Fe13Cu2Si4 (#166), (0001) slab | RPBE | ΔE_H (RPBE) -0.34 eV
CsHg (P-1), (100) surface | RPBE (remark: relaxed again to an a axis 12% longer than its try's) | ΔE_H (RPBE) 0.41 eV | E_ads of OH (RPBE) -0.78 eV | RPBE adsorption energy of H relative to that of OH 1.19 eV
Mn2AlB (#63), (010) slab, slab: large | RPBE (remark: relaxed again to a volume 9% smaller than its try's) | ΔE_H (RPBE) -0.62 eV | ΔE_N (RPBE) -1.04 eV | RPBE adsorption energy of H relative to that of N 0.42 eV
Ti3Pd2Te (#139), (001) slab | RPBE | ΔE_H (RPBE) -0.57 eV
MnCoSb2 (P-3m1), (10-10) surface, slab: large | RPBE | ΔE_H (RPBE) -0.38 eV | ΔE_S (RPBE) -0.87 eV | RPBE adsorption energy of H relative to that of S 0.50 eV
Pd2SbAs2P (Pca21), (010) surface | RPBE | ΔE_H (RPBE) -0.13 eV
Rh5IrSe8 (#3), (100) slab | RPBE | ΔE_H (RPBE) -0.25 eV | ΔE_S (RPBE) -0.73 eV | RPBE adsorption energy of H relative to that of S 0.48 eV
Cs2NiPd29S4 (P1), (001) surface | RPBE | ΔE_H (RPBE) 0.02 eV
Ir2SiTe3 (#4), (001) slab | RPBE | ΔE_H (RPBE) -0.45 eV
Ni2GaAl (Fm-3m), (110) surface, slab: large | RPBE | ΔE_H (RPBE) -0.21 eV | E_ads of CH3 (RPBE) 1.04 eV | RPBE adsorption energy of H relative to that of CH3 -1.25 eV
Cr2MnC2 (#63), (130) slab, slab: large | RPBE | ΔE_H (RPBE) -0.35 eV
Cu7Pd24InS14 (Cm), (001) surface | RPBE | ΔE_H (RPBE) -0.08 eV
Zr2Ge3 (Pmmn), (001) surface, slab: large | RPBE | ΔE_H (RPBE) 0.06 eV | E_ads of OH (RPBE) 0.24 eV | RPBE adsorption energy of H relative to that of OH -0.17 eV
Pd5Be4P (R-3m), (0001) surface | RPBE | ΔE_H (RPBE) -0.07 eV | ΔE_S (RPBE) -0.62 eV | RPBE adsorption energy of H relative to that of S 0.55 eV
Pd3Te2 (R32), (10-11) surface | RPBE (remark: relaxed again to a volume 9% larger than its try's) | ΔE_H (RPBE) 0.32 eV
Ru4GaAl4Ge (Amm2), (001) surface | RPBE | ΔE_H (RPBE) -0.33 eV | E_ads of CO (RPBE) -0.57 eV | RPBE adsorption energy of H relative to that of CO 0.23 eV